{"formula": "TiAuGa", "sg": "F-43m", "xc": "MS2", "enthalpy of formation [eV/atom]": -0.45}
{"formula": "ScGaWO6", "sg": "P-31c", "case": "on the lattice of ScInWO6", "xc": "hybrid DFT (HSE06)", "calculated energy gap [eV]": 3.54}